Hf4MoPd (space group P4/mmm) was studied in r²SCAN, where its reflectance (450 nm) equals 55 %, its reflectance (550 nm) equals 50 %, its reflectance (633 nm) equals 52 % and its reflectance (650 nm) equals 53 %.
Within r2SCAN+rVV10, TiSeS (space group P2/m) is found to have a reflectance (450 nm) of 26 %, a reflectance (550 nm) of 39 %, a reflectance (633 nm) of 45 % and a reflectance (650 nm) of 45 %.